compound	symmetry	functional	density [g/cm³]	energy above competing phases [meV/atom]
LiCoAsO4	I-42d	r2SCAN+U	4.88	28